Calculated properties

Within LAK on r2SCAN geometries, a Zn atom (neighbours O at 1.93, 2.01 and 2.03 Å; H at 1.67 Å; nearest metal Zn at 2.74 Å; 1.67 Å from the defect) at an O vacancy holding one H (charge +1; as H on metal; the missing O was bonded to 1 In, 1 Ga and 2 Zn; nearest metals Zn at 2.0 Å, Zn at 2.0 Å, Ga at 2.2 Å, In at 2.9 Å and Zn at 3.1 Å) in amorphous In-Ga-Zn oxide (In:Ga:Zn = 2:1:2) (remark: such values missed their lab check; a learned potential made the glass; includes a lasting rearrangement of the glass) is found to have a nuclear quadrupole coupling constant C_Q of ⁶⁷Zn of 23.5 MHz and a quadrupolar asymmetry of 0.32. Within r2SCAN+rVV10, the reaction Hf(NMe2)4 → C8H23HfN4* + H* (by C-H scission; Hf(NMe2)4 = tetrakis(dimethylamido)hafnium) at a full inhibitor layer of 1,3-dimethylimidazol-2-ylidene (bound by IMe → C5H7N2* + ½ H2; 3.4 per nm²), less one molecule per cell, on clean W(110) (A = 1.48 nm² per cell) is found to have a transition-state Bader charge of the reacting W atom of 0.18 e, a transition-state Bader charge of the reacting C atom of 0.17 e and a transition-state Bader charge of the reacting H atom of -0.17 e. gaseous IrCp(NH3)⁺ (doublet, cation of: ammine(cyclopentadienyl)iridium) was studied in ωB97X-D3(BJ), where its Hirshfeld charge on Ir equals 0.27 e, its charge on the Cp moiety from Hirshfeld population analysis equals 0.35 e, its ammine ligand charge (Hirshfeld) equals 0.38 e, its spin population (Hirshfeld) of the iridium atom equals 0.72, its total Hirshfeld spin population of the C5H5 fragment equals 0.25 and its Hirshfeld spin on the ammonia ligand equals 0.04. Within scalar-relativistic r2SCAN, a pair of neutral O and Fe atoms in vacuum (ΔE = E<sub>pair</sub> − ΣE_atom, lowest electronic state identified) (remark: not checked against measurements) is found to have an E<sub>int</sub> at R = 0.4 Å of 847.8 eV, an E<sub>int</sub> at R = 0.45 Å of 599.1 eV, an E<sub>int</sub> at R = 0.5 Å of 419.4 eV, an E<sub>int</sub> at R = 0.6 Å of 211.5 eV, an E<sub>int</sub> at R = 0.7 Å of 112.1 eV and an E<sub>int</sub> at R = 0.8 Å of 62.02 eV. N at the coincidence interface of Ir(111) with N-terminated wurtzite AlN(000-1) (one solute atom per 0.77 nm², matched at 4:3 surface cells, rotated by 30°, AlN strained by 1% and 1%) was studied in PBEsol (remark: not checked against measurements; an idealized interface, with no sites tried inside the AlN), where its minimum segregation energy over all sites, relative to an interstitial site in bulk Ir (negative if bound) equals -1.90 eV. Within PBEsol (partly with r2SCAN force constants) + T-matrix and Boltzmann transport, Ti on B's site in zinc-blende BP (space group F-43m) (charge +1, Ti relaxed off the site, no free-carrier scattering, 1e20 defects/cm³) (remark: the same calculation in r2SCAN missed its lab check on dopants that give free carriers; from a small supercell, whose images affect the defect strongly) is found to have a phononic thermal conductivity k<sub>ph</sub> at 200 K of 242 W/m·K, a phononic thermal conductivity k<sub>ph</sub> at 400 K of 113 W/m·K and a phononic thermal conductivity k<sub>ph</sub> at 600 K of 81.3 W/m·K. Within PBEsol on HSE06 geometries, a Mo interstitial defect in m-HfO<sub>2</sub> (charge +3, spin 1/2, about C1 symmetry, nucleus: O with 3 Hf at 2.12 to 2.38 Å and 1 Mo at 2.15 Å, 2.15 Å from the atom with the most spin) is found to have a ¹⁷O isotropic hyperfine coupling constant of -0.43 MHz, an anisotropic part b of the ¹⁷O hyperfine interaction (A∥ = a<sub>iso</sub> + 2b) of -3.89 MHz, a ¹⁷O quadrupole coupling constant of -3.87 MHz and an integrated spin magnetization in the atom's Voronoi volume of 0.028 electrons. h-HfRuP (crystal structure from r2SCAN) was studied in HSE06, where its specific Sharvin conductance, (0001) plane equals 0.527 ×10¹⁵ S/m², its specific Sharvin conductance, (10-10) plane equals 0.285 ×10¹⁵ S/m², its specific Sharvin conductance, (11-20) plane equals 0.285 ×10¹⁵ S/m² and its specific Sharvin conductance, (10-11) plane equals 0.474 ×10¹⁵ S/m².